A Zn atom (bonded to 4 O; 3.88 Å from the defect) at interstitial H (charge +1; as a hydroxyl; nearest metals Ga at 2.4 Å, Ga at 2.6 Å, Zn at 2.7 Å, Zn at 2.9 Å and In at 3.2 Å) in amorphous InGaZnO4 of low density (4.75 g/cm³) was studied in r²SCAN (remark: such values missed their lab check; a learned potential made the glass), where its quadrupole coupling C_Q of ⁶⁷Zn equals 14.9 MHz and its field-gradient asymmetry η equals 0.45.